Simulation summary

aq. reaction producing PH3 + InFCl2(H2O) from HF + InCl2(PH2)(H2O), undissociated solutes at 1 mol L⁻¹ in pure water, no explicit solvent molecules; DLPNO-CCSD(T)/CBS//B3LYP-D4 plus ωB97M-V/SMD solvation (remark: checked against only a few measurements; the continuum hydrates HF too weakly); Gibbs free energy of reaction at 25 °C: -2.7 kJ mol⁻¹
aq. reaction producing HCl + SiCl(OH)3 from H2O + SiCl2(OH)2, undissociated solutes at 1 mol L⁻¹ in pure water, no explicit solvent molecules; PBE0-D3(BJ)/SMD//B3LYP-D4 (remark: checked against only a few measurements); Gibbs free energy of reaction at 25 °C: -12.1 kJ mol⁻¹
transformation of B(NH2)2(NHB(OH)2) into B(NH2)3 and BF(OH)2 by reaction with HF under aqueous conditions, undissociated solutes at 1 mol L⁻¹ in pure water, no explicit solvent molecules; PBE0-D3(BJ)/SMD//B3LYP-D4 (remark: ωB97M-V favors borates' fluorination far too much, to judge by measurements; the continuum hydrates HF too weakly); Gibbs free energy of reaction at 25 °C: -48.5 kJ mol⁻¹
transformation of Ti(OH)3(OHf(OH)3) into Hf(OH)3(OOH) and Ti(OH)4 by reaction with H2O2 under aqueous conditions, undissociated solutes at 1 mol L⁻¹ in pure water, no explicit solvent molecules; PBE0-D3(BJ)/SMD//B3LYP-D4 (remark: checked against only a few measurements); Gibbs free energy of reaction at 25 °C: 17.2 kJ mol⁻¹